DFT results

Crystal, System, Method, Result
"Sc–Au pair (neutral atoms, isolated)", "lowest-energy state found, separate α and β spatial orbitals", scalar-relativistic r2SCAN, expectation value of S² (2.2 Å apart) 2.00
"Ar–Hg pair (neutral atoms, isolated)", "lowest-energy state found, separate α and β spatial orbitals", scalar-relativistic r2SCAN, expectation value of S² (1.3 Å apart) 0.00; expectation value of S² (1.4 Å apart) 0.00; expectation value of S² (1.5 Å apart) 0.00; expectation value of S² (1.6 Å apart) 0.00; expectation value of S² (1.8 Å apart) 0.00; expectation value of S² (2 Å apart) 0.00
an isolated pair of neutral Ti and Mo atoms, "lowest electronic state found, spin-unrestricted", scalar-relativistic r2SCAN, expectation value of S² (0.25 Å apart) 2.03; expectation value of S² (0.3 Å apart) 2.03; expectation value of S² (0.35 Å apart) 6.01; expectation value of S² (0.4 Å apart) 6.01; expectation value of S² (0.45 Å apart) 2.01; expectation value of S² (0.5 Å apart) 0.00
an isolated pair of neutral Kr and Ba atoms, "lowest electronic state found, spin-unrestricted", scalar-relativistic r2SCAN, expectation value of S² (0.8 Å apart) 0.00; expectation value of S² (0.9 Å apart) 0.00; expectation value of S² (1 Å apart) 0.00; expectation value of S² (1.1 Å apart) 0.00; expectation value of S² (1.2 Å apart) 2.01; expectation value of S² (1.3 Å apart) 1.00
"Mg–Nb pair (neutral atoms, isolated)", "lowest-energy state found, separate α and β spatial orbitals", scalar-relativistic r2SCAN, expectation value of S² (0.5 Å apart) 3.76; expectation value of S² (0.6 Å apart) 0.81; expectation value of S² (0.7 Å apart) 0.79; expectation value of S² (0.8 Å apart) 0.78; expectation value of S² (0.9 Å apart) 0.76; expectation value of S² (1 Å apart) 3.82
"Rb–Lu pair (neutral atoms, isolated)", "lowest-energy state found, separate α and β spatial orbitals", scalar-relativistic r2SCAN, expectation value of S² (1.4 Å apart) 1.01; expectation value of S² (1.5 Å apart) 1.01; expectation value of S² (1.6 Å apart) 2.01; expectation value of S² (1.8 Å apart) 2.01; expectation value of S² (2 Å apart) 2.03; expectation value of S² (2.2 Å apart) 2.03
an isolated pair of neutral Ge and W atoms, "lowest electronic state found, spin-unrestricted", scalar-relativistic r2SCAN, expectation value of S² (1.4 Å apart) 6.02; expectation value of S² (1.5 Å apart) 6.03; expectation value of S² (1.6 Å apart) 6.04; expectation value of S² (1.8 Å apart) 6.07; expectation value of S² (2 Å apart) 6.19; expectation value of S² (2.2 Å apart) 6.15
"Cl–Ti pair (neutral atoms, isolated)", "lowest-energy state found, separate α and β spatial orbitals", scalar-relativistic r2SCAN, expectation value of S² (0.5 Å apart) 3.76; expectation value of S² (0.6 Å apart) 3.76; expectation value of S² (0.7 Å apart) 1.12; expectation value of S² (0.8 Å apart) 8.75; expectation value of S² (0.9 Å apart) 8.75; expectation value of S² (1 Å apart) 8.75
an isolated pair of neutral Ca and Ni atoms, "lowest electronic state found, spin-unrestricted", scalar-relativistic r2SCAN, expectation value of S² (0.5 Å apart) 2.02; expectation value of S² (0.6 Å apart) 0.00; expectation value of S² (0.7 Å apart) 0.00; expectation value of S² (0.8 Å apart) 0.00; expectation value of S² (0.9 Å apart) 0.00; expectation value of S² (1 Å apart) 0.00
"Ne–Zn pair (neutral atoms, isolated)", "lowest-energy state found, separate α and β spatial orbitals", scalar-relativistic r2SCAN, expectation value of S² (1 Å apart) 0.00; expectation value of S² (1.1 Å apart) 0.00; expectation value of S² (1.2 Å apart) 0.00; expectation value of S² (1.3 Å apart) 0.00; expectation value of S² (1.4 Å apart) 0.00; expectation value of S² (1.5 Å apart) 0.00
"C–Nb pair (neutral atoms, isolated)", "lowest-energy state found, separate α and β spatial orbitals", scalar-relativistic r2SCAN, expectation value of S² (0.125 Å apart) 0.75; expectation value of S² (0.15 Å apart) 0.75; expectation value of S² (0.2 Å apart) 0.75; expectation value of S² (0.25 Å apart) 0.75; expectation value of S² (0.3 Å apart) 3.76; expectation value of S² (0.35 Å apart) 3.76
an isolated pair of neutral He and Rh atoms, "lowest electronic state found, spin-unrestricted", scalar-relativistic r2SCAN, expectation value of S² (0.7 Å apart) 0.76; expectation value of S² (0.8 Å apart) 0.76; expectation value of S² (0.9 Å apart) 0.76; expectation value of S² (1 Å apart) 0.76; expectation value of S² (1.1 Å apart) 0.76; expectation value of S² (1.2 Å apart) 0.76